Simulation summary

zinc-blende SiGe, [001]–[110] shear strain: +3% by r2SCAN → energy relative to the unstrained cell 4.643 meV/atom, shear stress 2.323 GPa
tetragonal Na2SO4 [I-42m] by HSE06 → theoretical smallest direct gap 6.870 eV
Ti2Ta3 [C2/m] by SevenNet-0 (machine-learned potential) (remark: without LO-TO splitting) → highest zone-center phonon frequency 160 cm⁻¹
hexagonal ReCoGe [P6_3/mmc] by r2SCAN → volume 12.8 Å³ per atom
Al5P3Sb2 [R3m] by PBEsol0 → volume 23.4 Å³ per atom
scheelite-type BaWO4, pressure: 3 GPa by WC → volume 15.9 Å³ per atom
tetragonal MgIn2Te4 [P-42m] by HSE06 → formation energy -0.62 eV per atom
tetragonal Ir2InAl [P4/mmm] by MS2 (remark: doubtful: it includes the strain energy of another functional's geometry) → formation energy -0.50 eV per atom